Within TASK, Al on Si's site with added H near the interface of nitrided SiO2 on 4H-SiC(11-20) (2.1 Å from interface 1, 4H-SiC side) (remark: one site in one model; one charge is only metastable; the passivant doesn't stay bonded at the defect; its depth differs with its charge; the same calculation in HSE06 missed its lab check) is found to have a transition level above valence band of 4H-SiC (0/-1) of 4.74 eV.